First-principles data

Nb$_2$RuB$_2$(101) (#128) (top layer B, then Nb) was studied in DFT (r2SCAN), where its outward shift δz of outer B atoms with respect to mid-slab equals -0.15 Å.
The (001) surface of BeGeAs2 (I-42d) (ending in half a plane of As over BeGe) was studied in DFT (r2SCAN), where its outward shift δz of outer As atoms with respect to mid-slab equals 0.06 Å.
The (111) surface of CsAuCl4 (C2/c) (ending in Cl over Cl, Cl, Cl and Cs) was studied in r²SCAN+rVV10, where its outward shift δz of outer Cl atoms with respect to mid-slab equals -0.04 Å.
Cd$_3$BeS$_4$(001) (#121) (top layer half a layer of Cd, then 2 S) was studied in DFT (r2SCAN), where its outward shift δz of outer Cd atoms with respect to mid-slab equals -1.11 Å.
Ca$_3$InP$_3$(101) (#62) (top layer Ca, then Ca, P and P) was studied in DFT (r2SCAN), where its outward shift δz of outer Ca atoms with respect to mid-slab equals -0.43 Å.
Ca$_2$TiO$_4$(001) (#139) (top layer O, then Ca) was studied in DFT (r2SCAN), where its outward shift δz of outer O atoms with respect to mid-slab equals 0.00 Å.
EuAl$_2$Ge(001) (#62) (top layer Al, then EuGe) was studied in DFT (r2SCAN), where its outward shift δz of outer Al atoms with respect to mid-slab equals -0.09 Å.
Within DFT (r2SCAN), cuprous oxide(101) (#74) (top layer half a layer of Cu, then Cu$_3$O$_2$) is found to have an outward shift δz of outer Cu atoms with respect to mid-slab of -1.15 Å.
HfRh$_3$B(100) (#221) (top layer half a layer of HfRh, then Rh$_2$B) was studied in DFT (r2SCAN), where its outward shift δz of outer Hf atoms with respect to mid-slab equals -0.44 Å and its outward shift δz of outer Rh atoms with respect to mid-slab equals 0.15 Å.
Within r²SCAN+rVV10, barium triselenide(100) (#113) (top layer Se, then BaSe) is found to have an outward shift δz of outer Se atoms with respect to mid-slab of 0.05 Å.
Within DFT (r2SCAN), silver ditungstate(011) (#2) (top layer Ag, then O) is found to have an outward shift δz of outer Ag atoms with respect to mid-slab of -0.49 Å.
BaMgSi(001) (#129) (top layer Ba, then Si) was studied in DFT (r2SCAN), where its outward shift δz of outer Ba atoms with respect to mid-slab equals -0.01 Å.
The (110) surface of BaCa2(CO3)2F2 (Cmcm) (ending in half a plane of Ba over 2 O) was studied in DFT (r2SCAN), where its outward shift δz of outer Ba atoms with respect to mid-slab equals -0.28 Å.
Within DFT (r2SCAN), potassium indium diphosphate(001) (#14) (top layer half a layer of O, then O) is found to have an outward shift δz of outer O atoms with respect to mid-slab of 0.04 Å.
lithium perrhenate(01$\bar{1}$) (#2) (top layer O, then 2 O) was studied in DFT (r2SCAN), where its outward shift δz of outer O atoms with respect to mid-slab equals 0.03 Å.
Ca$_2$InGaN$_2$(100) (#99) (top layer half a layer of CaInN, then CaGaN) was studied in DFT (r2SCAN), where its outward shift δz of outer Ca atoms with respect to mid-slab equals -0.18 Å, its outward shift δz of outer In atoms with respect to mid-slab equals 0.07 Å and its outward shift δz of outer N atoms with respect to mid-slab equals -0.32 Å.
Within DFT (r2SCAN), ThCr2Si2-type PrNi$_2$As$_2$(101) (top layer As, then Ni) is found to have an outward shift δz of outer As atoms with respect to mid-slab of 0.03 Å.
MoAl$_5$(01$\bar{1}$2) (#167) (top layer half a layer of Al, then Al and Al) was studied in DFT (r2SCAN), where its outward shift δz of outer Al atoms with respect to mid-slab equals -0.14 Å.
Within DFT (r2SCAN), the (001) surface of LaTiAsO2 (Cmcm) (ending in half a plane of LaAs over O) is found to have an outward shift δz of outer La atoms with respect to mid-slab of -0.25 Å and an outward shift δz of outer As atoms with respect to mid-slab of 0.08 Å.
Within DFT (r2SCAN), SrSn(001) (#63) (top layer half a layer of SrSn, then SrSn) is found to have an outward shift δz of outer Sr atoms with respect to mid-slab of -0.03 Å and an outward shift δz of outer Sn atoms with respect to mid-slab of 0.01 Å.
Ca$_2$MgAl$_2$Si$_3$O$_{12}$(001) (#2) (top layer O, then O and O) was studied in DFT (r2SCAN), where its outward shift δz of outer O atoms with respect to mid-slab equals -0.55 Å.
Within DFT (r2SCAN), the (10-10) surface of Tb3WO6(BO3) (P63) (ending in O over O and O) is found to have an outward shift δz of outer O atoms with respect to mid-slab of 0.38 Å.
Within DFT (r2SCAN), CaPtIn$_2$(001) (#63) (top layer In, then CaPt) is found to have an outward shift δz of outer In atoms with respect to mid-slab of -0.02 Å.
CaZr(AsO$_4$)$_2$(332) (#119) (top layer O, then O and 2 O) was studied in DFT (r2SCAN), where its outward shift δz of outer O atoms with respect to mid-slab equals 0.24 Å.
Within r²SCAN+rVV10, Ga$_4$SnSb$_2$Se(001) (#121) (top layer half a layer of Sb, then 2 Ga) is found to have an outward shift δz of outer Sb atoms with respect to mid-slab of 0.09 Å.
Within DFT (r2SCAN), MnFe$_3$Al$_2$(110) (#65) (top layer half a layer of Fe, then Al, Fe and Mn) is found to have an outward shift δz of outer Fe atoms with respect to mid-slab of -0.21 Å.
Within DFT (r2SCAN), CsSb(PO$_4$)$_2$(0001) (#147) (top layer half a layer of Cs, then O) is found to have an outward shift δz of outer Cs atoms with respect to mid-slab of -0.45 Å.
Within DFT (r2SCAN), the (0001) surface of CaGaSn (P63/mmc) (ending in half a plane of Ca over Sn) is found to have an outward shift δz of outer Ca atoms with respect to mid-slab of -0.51 Å.
The (010) surface of Ge2TeSe (Pm) (ending in half a plane of GeSe over GeTe) was studied in r²SCAN+rVV10, where its outward shift δz of outer Ge atoms with respect to mid-slab equals -0.14 Å and its outward shift δz of outer Se atoms with respect to mid-slab equals -0.27 Å.
K$_3$Ta$_2$AsS$_{11}$(010) (#9) (top layer half a layer of K, then S, half a layer of K and S) was studied in DFT (r2SCAN), where its outward shift δz of outer K atoms with respect to mid-slab equals -0.54 Å.
Within DFT (r2SCAN), juangodoyite Na$_2$Cu(CO$_3$)$_2$(102) (top layer NaO, then O) is found to have an outward shift δz of outer O atoms with respect to mid-slab of -0.95 Å and an outward shift δz of outer Na atoms with respect to mid-slab of 0.11 Å.
Within DFT (r2SCAN), the (110) surface of CaPtSi (P213) (ending in half a plane of Ca over CaPtSi) is found to have an outward shift δz of outer Ca atoms with respect to mid-slab of -0.41 Å.